Computed values

Ba$_4$Cu$_3$TiO$_9$ in Pm$\bar{3}$n, cubic was studied in DFT-r2SCAN, where its avg. spin mag. moment per Cu (own + induced) equals 0.61 Bohr magnetons.
CaVP2O7 in P-1 was studied in r2SCAN+U, where its avg. spin mag. moment per V (own + induced) equals 3 Bohr magnetons.
Within r2SCAN+U, RbV2MoO8 in P-1 is found to have an avg. spin mag. moment per Mo (own + induced) of 1 Bohr magnetons.
Within DFT-r2SCAN, LiAc$_2$TcO$_6$ in P2$_1$/c, monoclinic is found to have an avg. spin mag. moment per Tc (own + induced) of 2 Bohr magnetons.
CsCo$_2$F$_6$ in I4$_1$/amd, tetragonal was studied in DFT-r2SCAN, where its avg. spin mag. moment per Co (own + induced) equals 3.42 Bohr magnetons.
Within DFT-r2SCAN, CaMnO2 in P4/mmm is found to have an avg. spin mag. moment per Mn (own + induced) of 4.92 Bohr magnetons.
Within DFT-r2SCAN, W2FeB2 in Immm is found to have an avg. spin mag. moment per Fe (own + induced) of 1.57 Bohr magnetons.
Within DFT-r2SCAN, Zr$_2$Co$_2$Zn in Immm, orthorhombic is found to have an avg. spin mag. moment per Co (own + induced) of 0.52 Bohr magnetons.
Within DFT-r2SCAN, BaCa$_2$RuO$_5$ in Immm, orthorhombic is found to have an avg. spin mag. moment per Ru (own + induced) of 1.97 Bohr magnetons.
K$_2$TlVCl$_6$ in P$\bar{1}$, triclinic was studied in r2SCAN+U+rVV10, where its avg. spin mag. moment per V (own + induced) equals 2 Bohr magnetons.
Within r2SCAN+U, Li$_2$NiCoF$_6$ in R3, rhombohedral is found to have an avg. spin mag. moment per Ni (own + induced) of 2 Bohr magnetons and an avg. spin mag. moment per Co (own + induced) of 3 Bohr magnetons.
Within DFT-r2SCAN, Ti$_2$W$_2$Mn in I4/mmm, tetragonal is found to have an avg. spin mag. moment per Mn (own + induced) of 1.79 Bohr magnetons.
Within DFT-r2SCAN, Ba$_4$SrNb$_3$O$_{12}$ in Im$\bar{3}$m, cubic is found to have an avg. spin mag. moment per Nb (own + induced) of 0.31 Bohr magnetons.
Within r2SCAN+U, KHgCrF$_6$ in P$\bar{3}$1c, trigonal is found to have an avg. spin mag. moment per Cr (own + induced) of 3 Bohr magnetons.
Ca(VO)$_2$(PO$_4$)$_2$ in Fdd2, orthorhombic was studied in r2SCAN+U, where its avg. spin mag. moment per V (own + induced) equals 1 Bohr magnetons.
CaAg$_3$Ni$_4$O$_{12}$ in Im$\bar{3}$, cubic was studied in DFT-r2SCAN, where its avg. spin mag. moment per Ni (own + induced) equals 0.75 Bohr magnetons.
Within r2SCAN+U, NiGeF$_6$ in P$\bar{3}$1c, trigonal is found to have an avg. spin mag. moment per Ni (own + induced) of 2 Bohr magnetons.
Within r2SCAN+U, potassium iron(III) pyrophosphate (KFeP$_2$O$_7$) in P2$_1$/c, monoclinic is found to have an avg. spin mag. moment per Fe (own + induced) of 5 Bohr magnetons.
Ca2MnN3 in C2/c was studied in DFT-r2SCAN, where its avg. spin mag. moment per Mn (own + induced) equals 1.71 Bohr magnetons.
Within r2SCAN+U, manganese antimonate (MnSb$_2$O$_6$) in P321, trigonal is found to have an avg. spin mag. moment per Mn (own + induced) of 5 Bohr magnetons.
Within r2SCAN+U, Ba2Y2CuPtO8 in Pnma is found to have an avg. spin mag. moment per Cu (own + induced) of 1 Bohr magnetons.
Within DFT-r2SCAN, double perovskite NaLa$_2$RuO$_6$ is found to have an avg. spin mag. moment per Ru (own + induced) of 3 Bohr magnetons.
sodium ferrate(IV) (Na$_4$FeO$_4$) in P$\bar{1}$, triclinic was studied in DFT-r2SCAN, where its avg. spin mag. moment per Fe (own + induced) equals 4 Bohr magnetons.
Ag2CdGaF8 in P2/m was studied in DFT-r2SCAN, where its avg. spin mag. moment per Ag (own + induced) equals 0.50 Bohr magnetons.
Within DFT-r2SCAN, NiVO$_3$ in P$\bar{1}$, triclinic is found to have an avg. spin mag. moment per Ni (own + induced) of 1.82 Bohr magnetons and an avg. spin mag. moment per V (own + induced) of 0.90 Bohr magnetons.
K$_2$VCl$_4$F$_2$ in C2/m, monoclinic was studied in r2SCAN+U+rVV10, where its avg. spin mag. moment per V (own + induced) equals 1 Bohr magnetons.
NbWO$_5$ in C2/c, monoclinic was studied in r2SCAN+U, where its avg. spin mag. moment per W (own + induced) equals 1 Bohr magnetons.
Within r2SCAN+U+rVV10, kapellasite (Cu$_3$Zn(OH)$_6$Cl$_2$) is found to have an avg. spin mag. moment per Cu (own + induced) of 1 Bohr magnetons.
Within DFT-r2SCAN, CaFeIrP$_2$ in I$\bar{4}$m2, tetragonal (remark: With all its spins parallel, the crystal lies 33 meV per spin above this order in r2SCAN, which is far less than in the model. So its spins don't follow the model, and none of these values can be relied on) is found to have an avg. spin mag. moment per Fe (own + induced) of 1.86 Bohr magnetons.
TiCuIn in P6$_3$/mmc, hexagonal was studied in DFT-r2SCAN, where its avg. spin mag. moment per Ti (own + induced) equals 0.88 Bohr magnetons.
Within DFT-r2SCAN, KMo$_6$S$_8$ in R$\bar{3}$, rhombohedral is found to have an avg. spin mag. moment per Mo (own + induced) of 0.22 Bohr magnetons.
Tl2ZnMnF6 in Fm-3m was studied in r2SCAN+U, where its avg. spin mag. moment per Mn (own + induced) equals 5 Bohr magnetons.